Simulation summary

The Sc_Zr–v_O pair in monoclinic ZrO2 (P21/c) (charge 0, spin 1/2, on the O site with 3 Zr at a mean 2.09 Å, about C1 symmetry, nucleus: Zr with 6 O at 2.04 to 2.26 Å, 3.45 Å from the atom with the most spin) was studied in DFT-HSE06 (remark: hardly checked against measurements for such a metal; the orbital term is left out, and may be large; the isotropic part lacks core polarization), where its anisotropic component (A∥ − A_iso)/2 of the ⁹¹Zr hyperfine tensor equals -11.4 MHz.

MgO in the rock-salt structure with Zn occupying 1 of the 16 Mg sites in the cell (stress-free, space group Im-3m) was studied in HSE06 on r2SCAN+rVV10 geometries (remark: not checked against measurements), where its calculated VBM–CBM gap equals 6.27 eV.

Within DFT-r2SCAN, the Al_Ge–Si_Ge pair in alpha-quartz GeO2 (q = -1) (remark: such values missed their lab check) is found to have an initial-state chemical shift of the oxygen 1s binding energy for one atom 0.6 Å from the centre of the defect, referenced to the perfect lattice of -2.28 eV, an initial-state chemical shift of the oxygen 1s binding energy for one atom 2.2 Å from the centre of the defect, referenced to the perfect lattice of -1.95 eV, an initial-state chemical shift of the oxygen 1s binding energy for one atom 2.3 Å from the centre of the defect, referenced to the perfect lattice of -0.94 eV, an initial-state chemical shift of the oxygen 1s binding energy for one atom 2.6 Å from the centre of the defect, referenced to the perfect lattice of -0.91 eV, an initial-state chemical shift of the oxygen 1s binding energy for one atom 2.8 Å from the centre of the defect, referenced to the perfect lattice of -1.90 eV and an initial-state O 1s BE shift vs. pristine bulk (one atom at 2.9 Å from the defect center, lower-valued of 2 distinct environments there) of -1.83 eV.

The reaction Si-H + H2S → Si-SH + H2 of one molecule with one Si-H bond in a-Si:H with C_H = 10 at.% (simulation cell: H12Si108) (at one 1.5 Å bond picked as typical, with the attacked Si bonded to 1 H and 3 Si, and the leaving H to 1 Si, in the product) was studied in r2SCAN+rVV10 (remark: a learned potential made the glass), where its interatomic distance from the attacked Si center to the S of the reacting molecule equals 2.16 Å.

Within r2SCAN+rVV10 on rescaled r2SCAN geometries, one S atom captured by the Ru monovacancy in Ru2Al3 (I4/mmm) (S coordinated by 4 Ru and 5 Al, one Al displaced from its site onto the Ru sublattice, vacancy formation energy included, S referenced to S2 gas and removed Ru to elemental Ru) (remark: not checked against measurements) is found to have a solution energy E_sol excluding zero-point energy of 0.82 eV and an energy of solution corrected for zero-point vibrations using r2SCAN frequencies of 0.85 eV.

Within one-shot HSE06 on r2SCAN+rVV10 orbitals and geometries, a Pca2_1 HfO2 (111) slab in vacuum (6 cation layers) (P_s ∥ c, OH⁻-covered positive face and H⁺-covered negative face (1 each), 2 Y on Hf and 1 V_O per 45 Å² cell, dopants in the middle layers) (remark: not checked against measurements; sensitive to the arrangement of H; the k-mesh can miss a band edge) is found to have an IP of the P+ surface of 7.29 eV, an IE of the P⁻ face of 6.72 eV, a depth of the conduction band minimum below the vacuum level of the positive polar face of 1.66 eV, a P− surface electron affinity of 1.09 eV and a calculated VBM–CBM gap (counting any surface states) of 5.63 eV.

Within PBEsol on HSE06 geometries, the Sb_Ge–v_Ge pair in α-Ge (at the measured lattice, charge -2, spin 1/2, about Cs symmetry, nucleus: Sb with 3 Ge at 2.64 to 2.65 Å, part of the defect, 3.37 Å from the atom with the most spin) (remark: probably depends on the cell's size; the isotropic part lacks core polarization; in a test radical the isotropic part was over 25% off the all-electron value) is found to have a ¹²¹Sb isotropic hyperfine parameter a of -21.3 MHz and a b(¹²¹Sb) (hyperfine convention A∥ = a + 2b) of -1.21 MHz.

An ordered monolayer of the amine C18H39N (R-NH2 → RNH2*, R = octadecyl) on bare AlN(10-10) (3.24 molecules per nm², 1 per cell) was studied in r2SCAN+rVV10 on rev-vdW-DF2 geometries (remark: this kind of calculation missed its lab check; such changes were mostly too negative; protons moved, so the layer isn't quite the equation's product), where its work function shift relative to the uncoated surface, from the vacuum potential step in the absence of band bending equals -0.35 eV.

Within r2SCAN+rVV10//rev-vdW-DF2, SiF3CH3/CoSi2(110) with mixed Co/Si termination (remark: the same calculation in rev-vdW-DF2 missed its lab check on binding energies) is found to have a ΔG_ads (harmonic approximation, 200 °C, 10 Pa) of 0.76 eV, a ΔG_ads (harmonic approximation, 300 °C, 10 Pa) of 0.98 eV and a ΔG_ads (harmonic approximation, 400 °C, 10 Pa) of 1.20 eV.

Within DFT-HSE06, the Sr_Hf–Ta_Hf pair in baddeleyite-type HfO2 (energetically preferred configuration in each charge state) (remark: its two charges lie on unlike sites or axes; not checked against measurements) is found to have a transition level ε(0/-) measured from the VBM of 0.93 eV, a ∂(ε(0/-1) − E_VBM)/∂P of -2 meV/GPa and a d[E_C − ε(0/-1)]/dP of 3 meV/GPa.

The B_C–O_C pair in cubic diamond (C) (charge -2, spin 1/2, about C1 symmetry, nucleus: C with 4 C at 1.47 to 1.55 Å, 1.47 Å from the atom with the most spin, the lower in isotropic coupling's size of 2 such) was studied in DFT-HSE06, where its smallest-magnitude principal component of the carbon-13 HFC tensor equals -24.2 MHz, its ¹³C hyperfine tensor eigenvalue with the second-largest absolute value equals -26.7 MHz, its ¹³C hyperfine principal value A_zz (largest in magnitude) equals -27.4 MHz and its core spin-polarisation contribution to the ¹³C Fermi contact term equals 3.44 MHz.

Within transition-state theory with Eckart tunneling on ωB97M-V//ωB97X-D3(BJ), the gas-phase protolysis Pt(CH3)CpF2 + HF → PtCpF3 + CH4 (remark: this method missed its lab check on rates) is found to have a high-pressure-limit log₁₀(reaction efficiency per collision) at 100 °C of -34.1, a high-pressure-limit log₁₀(reaction efficiency per collision) at 200 °C of -27.6, a high-pressure-limit log₁₀(reaction efficiency per collision) at 300 °C of -23.4 and a high-pressure-limit log₁₀(reaction efficiency per collision) at 400 °C of -20.5.

Within TASK, H_i near the a-HfO2/1L-WS2 interface (monolayer WS2, 0.4 Å from interface 1, O CN = 1 at q = +1, Hf CN = 1 at q = -1) (remark: one site in one model; a metastable level in HSE06; its depth differs with its charge; the same calculation in HSE06 missed its lab check) is found to have an ε(0/-1) − E_VBM (monolayer WS2) of 0.52 eV.

aqueous-phase scission of the silicon–oxygen bond in SiF3-OSi(OH)3 (a molecular model for SiO2) by the F⁻ ion (6 additional explicit water molecules, 1 M etchant, associative mechanism) was studied in LC-ωPBE-D3(BJ)/SMD//B3LYP-D4 (remark: this method missed its lab check), where its overall free-energy barrier ΔG‡ (25 °C, largest climb from the reactants or any earlier minimum) equals 30.7 kJ/mol and its log10(k_Eyring/s⁻¹) per bond at 25 °C with 1 mol/L etchant equals 7.4.

Within rev-vdW-DF2, an ordered monolayer of the carboxylic acid C11H5F17O2 (R-COOH → RCOO* + ½ H2, R = 1H,1H,2H,2H-perfluorodecyl) on bare WC(0001), ending in W (molecules packed at 2.73 per nm², 1 to a cell) (remark: a carboxylate has bent over, and binds through its carbon too) is found to have a no. of gauche bonds in tails of 0 per cell, a mean number of surface anchoring bonds of 5 per molecule, a mean d(O_mol–W_surf) of 2.01 Å and a mean d(C_mol–W_surf) of 2.49 Å.

gaseous TaOBr (name: bromooxotantalum) was studied in B2GP-PLYP-D3(BJ)//ωB97X-D3(BJ) (remark: not checked against measurements; a ground state's spin is unsure; lacks much of the ion's spin-orbit lowering), where its adiabatic electron affinity (AEA) equals 1.86 eV.

Within PBEsol (partly with r2SCAN force constants) + T-matrix and Boltzmann transport, Na_C in 4H-SiC (4H, Na on the C(h) site, off-center (interstitial–vacancy-like), q = +2, 1 unpaired electron, 1×10²⁰ cm⁻³, no free-carrier scattering) (remark: the same calculation in r2SCAN missed its lab check on dopants that give free carriers; leaves out scattering by the defect's spin or reorientation; from a small supercell, whose images affect the defect strongly; rough, as a distortion around the defect is nearly unstable; sensitive to a small gap between the defect's levels) is found to have an average phonon-defect scattering rate at 2 THz due to the mass difference only of 0.013 ns⁻¹, an average phonon-defect scattering rate at 3 THz due to the mass difference only of 0.067 ns⁻¹, an average phonon-defect scattering rate at 4 THz due to the mass difference only of 0.23 ns⁻¹, an average phonon-defect scattering rate at 6 THz due to the mass difference only of 1.5 ns⁻¹, an average phonon-defect scattering rate at 8 THz due to the mass difference only of 9.0 ns⁻¹ and an average phonon-defect scattering rate at 12 THz due to the mass difference only of 5.5 ns⁻¹.

Within HSE06 on r2SCAN geometries, MgZnO2 (Pmc21) with Mo on 12.5% of the Zn sites (2.6×10²¹ cm⁻³) (ordered alloy, periodic array of neutral dopants, at the undoped r2SCAN lattice, site symmetry m, no spin-orbit coupling) (remark: not checked against measurements; the host is distorted throughout the cell; another form is close in energy, and other methods may prefer it; the valence band edge is ill-defined) is found to have an energy shift on doping of the lowest component of the split valence band maximum in the majority-spin channel of -0.536 eV, a majority-spin spectral weight of the lowest VBM sublevel of 16 %, a doping-induced valence-band-edge shift ΔE_v for the second-lowest split component (majority spin) of -0.063 eV and a spectral weight of the second-lowest-energy component of the split valence band maximum in the majority-spin channel of 38 %.

Within rev-vdW-DF2, Al(CH3)3 surface species on a Ni2Al3(10-11) slab with aluminum termination (remark: some starts fell apart, so it may be short-lived) is found to have a ΔZPVE on adsorption of 0.02 eV, a total net Bader charge summed over the adsorbate atoms of -0.57 e, a ΔΦ upon adsorption (1 adsorbate per 1.21 nm²) of 0.01 eV and a wavenumber of the stiffest harmonic adsorbate mode of 3008 cm⁻¹.

The etch step (*O)3SiF + HF(g) + H2O(g) → (*O)2SiF2 + *OH + H2O(g) (HF breaking the Si-O back bond, with H2O as the proton's relay; biaxially strained by -4%) on OH-terminated SiO2(101) (α-cristobalite, single silanols, 4.9 OH nm⁻²) (simulation cell of 1.50 nm²) was studied in HSE06-D3(BJ)//r2SCAN+rVV10 with a CCSD(T) cluster correction (remark: r2SCAN+rVV10 missed its lab check on barriers), where its E_a (from the adsorbed state) equals 1.58 eV, its transition-state energy relative to the separated reactants equals 0.48 eV and its E(TS) − E(adsorbed products) equals 0.49 eV.

Within r2SCAN on r2SCAN+rVV10 geometries, a surface As atom (bonded to 2 Ga and In, and to O of the adsorbate; 0.5 Å below the adsorbate-free surface's top heavy atom) beside reacted H2O2 (split into OH (on As) and OH (on Ga)) on bare In0.5Ga0.5As(110) (coverage 0.69 per nm²) (remark: the alloy is an ordered stand-in; other products may be lower) is found to have a ground-state partial charge on As from Bader analysis of 0.12 e and an As Bader charge (core-hole state, incl. hole charge) of 0.05 e.

Within DD-r2SCAN, Ca on Y's site next to Si on Y's site in cubic Y2O3 (Ia-3) (in its lowest form at each charge) (remark: its two charges lie on unlike sites or axes; not checked against measurements) is found to have a transition level ε(+/0) measured from the VBM of 1.83 eV, a ∂(ε(+1/0) − E_VBM)/∂P of -9 meV/GPa and a d[E_C − ε(+1/0)]/dP of 38 meV/GPa.

Vacancy-assisted Bi migration in TaC (Fm-3m) (Ta-site substitutional–vacancy pair, vacancy also on the Ta site) was studied in RPBE on r2SCAN geometries (remark: not checked against measurements; a saddle isn't fully relaxed; activation energies built on it missed their lab check), where its barrier to long-range 3D migration equals 4.77 eV and its peak energy of the highest impurity–vacancy exchange step, measured from the most strongly bound impurity–vacancy pair equals 2.59 eV.

Within PBEsol ΔSCF on r2SCAN+rVV10 geometries, a C atom (bonded to 3 H and Al; C-Al 1.94 Å) of intact adsorbed AlHMe2 on clean Ir(111) (adsorbed at a surface density of 0.98 × 10¹⁴ per cm²) (remark: not checked against measurements; at best metastable, as a reacted form is lower) is found to have a core-level C 1s binding-energy shift (relative to C bonded to 3 H and Al in gaseous AlHMe2, after adding the adsorbate-free surface's work function) of -0.86 eV.